Calculated properties

compound  system  theory  remark  leaving-group distance d(Al–O_lg) at the attacked Al [Å]  internuclear distance r between the attacked aluminum and the chlorine of the attacking molecule [Å]  distance between the Cl of the molecule and the transferred H [Å]  separation between the departing oxygen and the hydrogen being transferred [Å]
amorphous phase of Al2SiO5  reaction Al-O + HCl → Al-Cl + H-O of one molecule with one Al-O bond, representative Al–O bond of 1.75 Å, attacked Al 4-coordinated by O, leaving O bonded to 1 Si and 2 Al at 116° and 150° to the bond, product state  r²SCAN+rVV10  a learned potential made the glass; other bonds change too; the attacked bond doesn't fully break  1.91  2.29  2.07  0.99